Computed values

Task: estimate the PBEsol result for rhombohedral ordered CdS$_{0.2}$Se$_{0.8}$ (R3m).
Answer: hole mass (harmonic mean over directions) 0.160 m_e